formula, symmetry, case, theory, remark, result
a-Ga-Zn-O (cation ratio Ga:Zn = 1:5), -, "Zn atom (with a share of the trapped electrons; neighbours O at 1.95, 1.97 and 2.06 Å; nearest metal Zn at 2.52 Å; 4.14 Å from the defect) at interstitial H (charge -1; as a hydroxyl; nearest metals Zn at 2.3 Å, Zn at 2.4 Å, Zn at 2.6 Å, Ga at 2.6 Å and Zn at 2.6 Å)", r²SCAN ΔSCF, "not checked against measurements; a learned potential made the glass; metals trap two of the electrons, and in HSE06 such forms are almost never as stable as charge +1; includes a lasting rearrangement of the glass; without the cell's charged background, about 0.2 eV higher per unit of positive charge", ΔBE(Zn 2p) relative to the Zn mean in the defect-free film 0.16 eV
pristine Al(111), -, "C atom (in CH2O; bonded to 2 H and O, and to Al of the surface) of the adsorbed product of the step OMe* → H2C=O* + H* (earlier: OMe is adsorbed alone), adsorption density 0.91 nm⁻²", PBEsol ΔSCF on r²SCAN+rVV10 geometries, "its lab check passed, but had no case like this; the product may have lower forms", "binding energy of the C 1s photoemission line (zero at the Fermi level, calibrated using one measured line) 284.96 eV"
zero-bias MIM junction of FE Hf0.5Zr0.5O2(001) (Pca2_1) with Mo(110) on both sides, -, "8 cation planes thick, ordered alloy, bcc Mo strained to fit the film, abrupt single-domain model, polarization counted from cubic fluorite, with Sr in place of all the outermost cations and 1 O removed for each outermost cation at its top interface, polarized toward the top interface", TASK on r²SCAN+rVV10 geometries, not checked against measurements; the film became distorted at an interface, Ez in the film (+z along the out-of-plane polarization) 3.3 MV/cm
HfSiO4, I41/amd, C on Hf's site, HSE06, -, "shortest C–O bond length, q = -3 1.27 Å; off-centre displacement of the C atom at charge -3 1.37 Å"
rhombohedral LaAlO3, R-3c, "Si on Al's site next to a vacancy of O, charge +1, atom: Al with 5 O at 1.84 to 1.88 Å, 2.0 Å from the defect", r2SCAN, -, ground-state q_Bader(Al) 2.37 e; defect-induced change in the Bader charge on aluminum -0.15 e
ML SnSe2/ML In2S3 vdW heterostructure (In2S3 in the polar α-In2Se3 phase), -, "1×1/1×1 stacking, polar layer strained to match, polarization pointing toward SnSe2 on its tetrahedral side", optB86b-vdW, not checked against measurements; sensitive to the choice of valence shells, interlayer binding energy 19.65 meV Å⁻²; vdW gap d_vdW (atomic plane to atomic plane) 2.980 Å
Br/Si(100)-(2×1) with Br-Si-Si-Br dimers, -, "etch step (*Si)2(*SiBr)SiBr + F2(g) → (*Si)2SiBrF + *SiBrF (F2 breaking the Si-Si dimer bond), simulation cell of 1.18 nm²", r²SCAN+rVV10, "its k-points omit Γ, so the gap may be too wide", HOMO level of the slab before the etch step (E_vac = 0) -5.95 eV; E_LUMO − E_vac of the slab before reaction -4.47 eV; highest occupied energy level of the slab relative to vacuum after the reaction step and removal of any gaseous product -5.94 eV; vacuum-referenced energy of the slab's lowest unoccupied state after reaction and desorption of any volatile product -4.35 eV
a-Ga-Zn-O (cation ratio Ga:Zn = 5:1), -, "O atom (bonded to 3 Ga and 1 Zn at 1.88 to 2.20 Å), defect-free quenched configuration #4", r2SCAN, such values missed their lab check; a learned potential made the glass, ¹⁷O quadrupole coupling C_Q (eQV_zz/h) 4.26 MHz; electric field gradient asymmetry parameter 0.30
reaction Cu(P(CH3)3)(Cp)* → Cu(Cp)* + P(CH3)3* on Cu(111), -, -, rev-vdW-DF2, this method missed its lab check, "activation energy from the adsorbed reactant 0.41 eV; Ea,app (from the gas-phase reactant) -1.31 eV"
Pt(CH3)2(CO)2(g) + 2 NH3(g) → Pt(s) + 2 HCN(g) + 2 CO(g) + 5 H2(g), -, -, RPBE//rev-vdW-DF2, "this method missed its lab check, putting depositions too far uphill", "electronic energy of reaction 5.70 eV; free energy change of the reaction at 200 °C, 1 bar of each gas 1.01 eV; free energy change of the reaction at 300 °C, 1 bar of each gas 0.27 eV; free energy change of the reaction at 400 °C, 1 bar of each gas -0.48 eV"
single Co adatom on Ta(110) with 0.25 ML Pd substituted into the top layer, -, -, transition-state theory on r²SCAN+rVV10, "not checked against measurements; a lower route may have been missed; functionals disagree on its spin; the added element's arrangement is assumed; the prefactor is assumed, and may be tenfold off", "site-exchange rate per path with a top-layer atom, 25 °C 0.00010 s⁻¹; site-exchange rate per path with a top-layer atom, 100 °C 0.21 s⁻¹; site-exchange rate per path with a top-layer atom, 250 °C 1300 s⁻¹; site-exchange rate per path with a top-layer atom, 400 °C 170000 s⁻¹"
hydrolysis of the Al–N bond in the AlN cluster model Al(OH)2(H2O)-NH2 by H2O in aqueous solution, -, "3 extra explicit H2O, pure water, hydrolysis reaction", ωB97M-V/SMD//B3LYP-D4, "this method missed its lab check; the metal has fewer neighbors than in many solids, so may react far more easily than its film; the metal may hold too few waters; ωB97M-V's barriers on metals are below measured ones", "gas-phase ΔEel part of the activation Gibbs energy at 25 °C -74.2 kJ/mol; continuum solvation contribution to the Gibbs energy of activation at 25 °C 64.7 kJ/mol; zero-point correction to the Gibbs free energy barrier at 25 °C 2.1 kJ/mol; thermal enthalpy contribution to the Gibbs free energy of activation at 25 °C -0.3 kJ/mol; entropic component of the activation free energy (−TΔS, 25 °C) 42.1 kJ/mol"
O-vacancy defect in an a-In-Ga-O film composition of In:Ga = 1:2 (atomic), -, "simulation cell of 180 atoms, sample ID 4", DD-PBE0 + transition-state theory with r²SCAN prefactors, a learned potential made the glass; not checked against measurements; corrected for the glass's own relaxation, "activation energy for defect diffusion (charge +2, 100–400 °C) 1.57 eV; log10 D0 (cm²/s), q = +2, 100–400 °C -0.4"
the gas-phase abstraction RuCl2(CO)3 + CH3 → RuCl(CO)3 + CH3Cl, -, -, ωB97X-D3(BJ) (ωB97X-V for some structures), -, "doublet TS entropy relative to isolated reactants (T = 298 K, p = 1 bar) -145.4 J/(mol K); change in zero-point energy on going from the free reactants to the doublet transition state 13.5 kJ/mol"
amorphous oxide with a metal composition of In:Ga:Zn = 5:1:6, -, "Zn atom (neighbours O at 1.95, 2.01, 2.08, 2.09 and 2.33 Å; nearest metal Zn at 2.83 Å; 3.82 Å from the defect) at interstitial H (charge +1; as a hydroxyl; nearest metals In at 2.6 Å, Zn at 2.7 Å, In at 2.8 Å, In at 2.8 Å and Ga at 2.9 Å)", LAK ΔSCF on r²SCAN geometries, "not checked against measurements; a learned potential made the glass; without the cell's charged background, about 0.2 eV higher per unit of positive charge", ΔBE(Zn 2p) relative to the Zn mean in the defect-free film 0.23 eV
magnesium monoxide, -, "nearest-neighbor Ga_Mg–Ga_Mg pair, charge +1, spin 1/2, about C2v symmetry, nucleus: O with 1 Ga at 2.07 Å and 5 Mg at 2.09 to 2.13 Å, 2.07 Å from the atom with the most spin, mean of 2 alike", r²SCAN on HSE06 geometries, this charge is never the stable one; in a test radical the isotropic part was over 25% off the all-electron value, ¹⁷O A_iso -113 MHz; anisotropic part b of the ¹⁷O hyperfine interaction (A∥ = a_iso + 2b) -9.35 MHz
bare m-HfO2(001) surface, -, "C atom (bonded to 2 H, C and Ga, and to Hf of the surface) of intact adsorbed GaEt3, adsorption density 0.95 nm⁻²", r²SCAN ΔSCF on r²SCAN+rVV10 geometries, "not checked against measurements; the surface is metastable, as it has a lower form", "carbon 1s core-level binding energy shift relative to C with 2 H, C and Ga neighbours in gaseous triethylgallium -0.21 eV; initial-state C 1s shift relative to C bonded to 2 H, C and Ga in triethylgallium vapour 1.24 eV; final-state (screening) part of the C 1s shift (relative to C bonded to 2 H, C and Ga in gaseous GaEt3) -1.45 eV"
α-cristobalite SiO2(101) with 4.9 single silanols per nm², -, "band of the antisymmetric N-C stretch of CH3 bonded to N (mixed with the rock of CH3 bonded to N; 3 modes per cell) at the reacting site after the step Hf-O-H* + Zr(NMe2)4 → Hf-O-Zr(NMe2)3* + HNMe2 (earlier: HfCl4 binds at O-H and loses Cl as HCl, then H2O replaces the grafted group's Cl with OH, releasing HCl (three times)), 1.6 nm² cell", r²SCAN+rVV10, such values missed their lab check in r2SCAN+rVV10; the product may have lower forms, intensity-weighted ⟨ν̃_harm⟩ 1163 cm^-1
substitutional Ti at the Al site of the Σ5 (210)[001] symmetric tilt grain boundary in CsCl-type RuAl, -, solute concentration at the boundary of 1 atom/1.19 nm², RPBE, not checked against measurements, "Rice-Wang change in work of separation per solute atom, solute at its most stable site on either fracture surface (negative if embrittling) 0.10 eV"
Nb on Ta's site in amorphous Ta75Si25, -, mean over sites, r2SCAN, a learned potential made the glass, net Bader charge of Nb 0.41 e; VB(Nb) 15.5 Å3; local magnetic moment of Nb 0 μ_B; shortest interatomic distance from Nb 2.50 Å
SiCl(CH3)3 + HBr → SiBrCl(CH3)2 + CH4 (gas-phase protonolysis), -, -, transition-state theory with Eckart tunneling on CCSD(T)//ωB97X-D3(BJ), "the same calculation in ωB97M-V missed its lab check on rates; its basis overbinds saddles with such heavy atoms, so the barrier is probably too low", common logarithm of the high-pressure limiting rate coefficient in cm³ molecule⁻¹ s⁻¹ at 100 °C -35.4; common logarithm of the high-pressure limiting rate coefficient in cm³ molecule⁻¹ s⁻¹ at 200 °C -30.8; common logarithm of the high-pressure limiting rate coefficient in cm³ molecule⁻¹ s⁻¹ at 300 °C -27.7; common logarithm of the high-pressure limiting rate coefficient in cm³ molecule⁻¹ s⁻¹ at 400 °C -25.6
amorphous In-Zn oxide (In:Zn = 5:1), -, "H atom (of a hydroxyl; nearest O at 1.000 and 1.56 Å; its O has Zn at 2.01 Å (which has 4 O), In at 2.08 Å (5 O), Zn at 2.30 Å (5 O)) at interstitial H (charge -1; as a hydroxyl; nearest metals Zn at 2.5 Å, Zn at 2.6 Å, In at 2.7 Å, In at 2.7 Å and In at 2.8 Å)", HSE06 on r²SCAN geometries, "such values missed their lab check, which had only other elements; a learned potential made the glass; it may ionize in a larger cell; metals trap two of the electrons, and in HSE06 such forms are almost never as stable as charge +1", ²H quadrupole coupling constant C_Q 0.184 MHz; electric field gradient asymmetry parameter 0.05
V_S–2F complex near the a-Al2O3/monolayer MoS2 interface, -, 1.5 Å from interface 1 in monolayer MoS2, HSE06+D3(BJ), one site in one model; a broken-symmetry spin state; includes a wider rearrangement of the stack; its depth differs with its charge; not checked against measurements, "E_bind(2 F) referenced to free atoms, positive for binding, q = -1 for both initial and final states 7.93 eV"
gas-phase dissociation TiH(NHMe)3 → Ti(NHMe)3 + H, -, -, CCSD(T)//ωB97X-D3(BJ), not checked against measurements, "bond strength (BDE, 0 K) 2.88 eV"